{"compound": "2H-WSe2", "system": "O at the Se position complexed with a W vacancy, 2H polytype, at the measured lattice, charge 0, Cs symmetry", "method": "r²SCAN", "remark": "the ground state's spin is unsure", "average distance between the defect O atom and 2 neighboring W atoms [Å]": 1.953, "net spin magnetic moment [μ_B]": 2}